DFT results

ZrTiPt2Si2 [P-4m2], neutral Si vacancy (site 2 of 2), 48-atom cell, from the pure elements by HSE06 → E_form 4.5 eV
Co4PdNi [P3m1], (11-20) slab, 5.1 Å thick by r²SCAN → E_vac − EF 4.6 eV
Zr3RhGa5 [P-62m], (10-10) slab, 22.9 Å thick by r²SCAN → average DOS within approximately ±0.2 eV of the Fermi level 0.332 states/eV per atom
Rh4NiZn [C2/m], (100) slab, 13.0 Å thick by r²SCAN+rVV10 → average DOS within approximately ±0.2 eV of the Fermi level 1.472 states/eV per atom
LaPt2Zn2 [I4/mmm], Ni substituting for Zn, 1 in 10 by PBEsol → average DOS within approximately ±0.4 eV of the Fermi level 0.488 states/eV per atom
V2ZnN [P63/mmc], (10-10) surface, 9.9 Å film by r²SCAN+rVV10 → average DOS within approximately ±0.2 eV of the Fermi level 0.563 states/eV per atom
CaZn3PS2Cl [Immm] by PBEsol → average volume per atom 18 Å³ per atom
zinc-blende AlAs, (110) slab, 10.0 Å thick by PBE0@PBE → IP 6.1 eV; vs expt.: AlAs (F-43m): ionisation energy 6 eV